{"compound": "Ru3Ir", "space_group": "P63/mmc", "method": "LDA", "average volume per atom [Å3/atom]": 13.2}
{"compound": "WMoRuPt", "space_group": "Pmmm", "method": "PET-MAD-S 1.6 (machine-learned potential)", "formation energy from the elements [eV/atom]": -0.18}
{"compound": "AgAlSeTe", "space_group": "I212121", "method": "PBEsol", "calculated smallest valence-to-conduction band gap at the same k-point [eV]": 0.960}
{"compound": "AgInTe2 (silver indium telluride)", "space_group": "I-42d", "system": "at 0.5 gigapascals", "method": "HSE06", "ΔV/V0 [%]": -1.209}